When VO(PO<sub>4</sub>) (P4/n) is calculated with r2SCAN+rVV10, the formation energy is -2.5 eV/atom. Experimentally, VO(PO4) (phase not stated) has a formation enthalpy of -1658.5 kJ/mol, or -2.4556 eV/atom (298 K).
We ran r2SCAN on half-Heusler ScPtBi and found that its formation energy is -1.1 eV/atom.
When Mn<sub>7</sub>Fe<sub>2</sub>S<sub>8</sub> (R-3m) is calculated with r2SCAN, the formation energy is -0.9 eV/atom.
When ScZr<sub>2</sub>B<sub>4</sub>C (P6<sub>3</sub>/mmc) is calculated with r2SCAN, the formation energy is -1.0 eV/atom.
We ran r2SCAN+rVV10 on NaBa<sub>2</sub>InTe<sub>3</sub> (R3m) and found that its formation energy is -1.4 eV/atom.
When C<sub>17</sub>H<sub>50</sub>Br (P1) is calculated with r2SCAN+rVV10, the formation energy is -0.2 eV/atom.
We ran r2SCAN on Ba2Ge (Pnma) and found that its formation energy is -0.6 eV/atom.
We ran r2SCAN+rVV10 on ThIr<sub>2</sub>CdBi<sub>2</sub> (P-4m2) and found that its formation energy is -0.3 eV/atom.